Computed values

Q: What does optB88-vdW give for NiCo₂Ge₂ (P3m1)?
A: The near-Fermi-level density of states (DOS, window half-width ≈ 0.4 eV) is 0.869 states/eV per atom.

Task: estimate the GGA-PBEsol result for Ta substituting for Nb in TiNbC2 (R-3m) (1 in 7).
Answer: near-Fermi-level density of states (DOS, window half-width ≈ 0.4 eV) 0.308 states/eV per atom

Q: What does GGA-PBEsol give for a Cd(Ir) center in CrB-type ThIr (1 in 12) (remark: doubtful: the average over energy may be far from the value at the Fermi level itself, and can even change the other way)?
A: The near-Fermi-level density of states (DOS, window half-width ≈ 0.4 eV) is 0.614 states/eV per atom.

Task: estimate the GGA-PBE result for NbW₂ (I4/mmm).
Answer: near-Fermi-level density of states (DOS, window half-width ≈ 0.4 eV) 0.437 states/eV per atom

Q: What does r²SCAN give for a P(N) center (next to 3 Ta and 3 W) in TaW₂CN₂ (Cm) (25% P)?
A: The near-Fermi-level density of states (DOS, window half-width ≈ 0.4 eV) is 0.270 states/eV per atom.

Task: estimate the GGA-PBEsol result for a Ni(Si) center (next to 4 Pd and 4 Pt) in ordered PtPdGe₀.₅Si₀.₅ (Cm) (1 in 6).
Answer: near-Fermi-level density of states (DOS, window half-width ≈ 0.4 eV) 0.396 states/eV per atom

Q: What does GGA-PBEsol give for a Zn(Pt) center (next to 3 Ge, 3 Ni, 3 Pt and 1 Si) in Pt₃Ni₅Ge₂Si₂ (P3m1) (16.7% Zn)?
A: The near-Fermi-level density of states (DOS, window half-width ≈ 0.4 eV) is 0.421 states/eV per atom.

Task: estimate the GGA-PBEsol result for a neutral Si vacancy (next to 1 Ge, 4 Si, 4 Ta and 1 W) in Ta2W3Ge5Si5 (Cm) (45-atom cell).
Answer: near-Fermi-level density of states (DOS, window half-width ≈ 0.4 eV) 0.304 states/eV per atom

Q: What does DFT-LDA give for a neutral V-on-Zr antisite in C15 ZrV2 (Fd-3m) (24-atom cell)?
A: The near-Fermi-level density of states (DOS, window half-width ≈ 0.4 eV) is 1.819 states/eV per atom.

Q: What does r²SCAN+SOC give for a neutral Pd vacancy (site 1 of 2) in TiNi3-type ThPd3 (P63/mmc) (32-atom cell)?
A: The near-Fermi-level density of states (DOS, window half-width ≈ 0.4 eV) is 0.248 states/eV per atom.

Task: estimate the GGA-PBEsol result for a W(Cr) center (site 2 of 2) in MoCr₃B₄ (Amm2) (16.7% W).
Answer: near-Fermi-level density of states (DOS, window half-width ≈ 0.4 eV) 0.607 states/eV per atom

Task: estimate the GGA-PBE result for a neutral Cu vacancy in MgCuSn (F-43m) (24-atom cell).
Answer: near-Fermi-level density of states (DOS, window half-width ≈ 0.4 eV) 0.355 states/eV per atom

Q: What does GGA-PBE give for ordered Sn₀.₅Si₁.₅GeC (Cm)?
A: The near-Fermi-level density of states (DOS, window half-width ≈ 0.4 eV) is 0.142 states/eV per atom.

Task: estimate the rVV10 result for In₂SbBi (P4mm) (remark: doubtful).
Answer: near-Fermi-level density of states (DOS, window half-width ≈ 0.4 eV) 0.291 states/eV per atom

Task: estimate the GGA-PBE result for a Sb(Nb) center (site 2 of 2) in ordered Ta₀.₂₅Nb₀.₇₅C (P-6m2) (1 in 12).
Answer: near-Fermi-level density of states (DOS, window half-width ≈ 0.4 eV) 0.343 states/eV per atom

Q: What does GGA-PBE give for P substituting for B (site 1 of 2) in ScTaB4 (Pmmm) (6.25% P)?
A: The near-Fermi-level density of states (DOS, window half-width ≈ 0.4 eV) is 0.197 states/eV per atom.

Task: estimate the optB88-vdW result for a neutral V(Hf) center in HfTi₂N₃ (I4/mmm) (30-atom cell).
Answer: near-Fermi-level density of states (DOS, window half-width ≈ 0.4 eV) 0.341 states/eV per atom

Q: What does TPSS give for Zr2TaC2N (I4/mmm)?
A: The near-Fermi-level density of states (DOS, window half-width ≈ 0.4 eV) is 0.288 states/eV per atom.

Q: What does DFT-LDA give for a neutral Ru(Ni) center in RuPd₂NiGe₂ (P-4m2) (24-atom cell)?
A: The near-Fermi-level density of states (DOS, window half-width ≈ 0.4 eV) is 0.772 states/eV per atom.

Task: estimate the DFT-LDA result for ZrTi₂N₃ (Immm).
Answer: near-Fermi-level density of states (DOS, window half-width ≈ 0.4 eV) 0.421 states/eV per atom

Q: What does r²SCAN+D3(BJ) give for an I(S) center (site 1 of 3) in ordered PtS₀.₇₅Se₁.₂₅ (P3m1) (1 in 9)?
A: The near-Fermi-level density of states (DOS, window half-width ≈ 0.4 eV) is 0.240 states/eV per atom.

Task: estimate the LAK result for Fe₁₄CoPd (Pm-3m).
Answer: near-Fermi-level density of states (DOS, window half-width ≈ 0.4 eV) 0.520 states/eV per atom, DOS spin polarization near EF -60.61 % and max. atomic spin moment ms 2.889 μB

Q: What does GGA-PBE give for RuPt₃Ni₂ (C2/m)?
A: The near-Fermi-level density of states (DOS, window half-width ≈ 0.4 eV) is 1.464 states/eV per atom, the DOS spin polarization near EF is -12.87 % and the max. atomic spin moment ms is 0.568 μB.

Task: estimate the GGA-PBEsol result for ordered Hf₀.₅Ti₀.₅Sb₀.₅P₀.₅ (P6₃mc).
Answer: near-Fermi-level density of states (DOS, window half-width ≈ 0.4 eV) 0.369 states/eV per atom